[MACE-MPA-0 (machine-learned potential)] trigonal LiCuInGaO₄ (P3m1, trigonal): max. Γ phonon freq. (computed cell) = 836.2 cm⁻¹
[DFT (PBEsol)] TaW, (100)-oriented film, thickness t ≈ 11 Å: calculated bandgap energy = 0.0 eV